First-principles data

Task: estimate the PBEsol result for Ca2BN2Cl (space group R-3m).
Answer: isotropic shear modulus μ (Hill approximation) 23.16 GPa, Young's modulus (Voigt–Reuss–Hill average) 61.61 GPa, single-crystal elastic constant C11 102.3 GPa, single-crystal elastic constant C12 45.95 GPa and single-crystal elastic constant C13 36.07 GPa

Q: What does PBEsol give for AgAsS (space group Pnma)?
A: The isotropic shear modulus μ (Hill approximation) is 13.65 GPa, the Young's modulus (Voigt–Reuss–Hill average) is 37.96 GPa, the VRH Poisson's ratio is 0.391, the polycrystalline longitudinal elastic wave velocity vl is 3.812 km s⁻¹, the aggregate shear-wave velocity VS is 1.614 km s⁻¹ and the Debye temperature (elastic) is 191.9 K.

Q: What does PBEsol give for CdZn2HgSeTe3 (space group Cm)?
A: The isotropic shear modulus μ (Hill approximation) is 18.42 GPa, the Young's modulus (Voigt–Reuss–Hill average) is 48.97 GPa, the highest Γ-point phonon frequency of the simulation cell is 185.4 cm-1, the ΔH_mix relative to CdHg3SeTe3 (R3m) and CdZn3SeTe3 (R3m) is 4.229 meV/atom, the VRH Poisson's ratio is 0.329 and the polycrystalline longitudinal elastic wave velocity vl is 3.369 km s⁻¹.

Q: What does PET-OMAD-S (machine-learned potential) give for Zn7Se6Te (space group Imm2)?
A: The isotropic shear modulus μ (Hill approximation) is 27.01 GPa, the Young's modulus (Voigt–Reuss–Hill average) is 70.40 GPa, the VRH Poisson's ratio is 0.303, the polycrystalline longitudinal elastic wave velocity vl is 4.197 km s⁻¹, the aggregate shear-wave velocity VS is 2.230 km s⁻¹ and the Debye temperature (elastic) is 260.4 K.